NaSrP in P-62m / DFT (r2SCAN) / total magnetic moment per atom: 0.0 μB/atom